- orthorhombic Pd$_5$PtGe$_3$ in Amm2, orthorhombic, (010) surface, 17.3 Å film: GGA-PBEsol electron work function 4.77 eV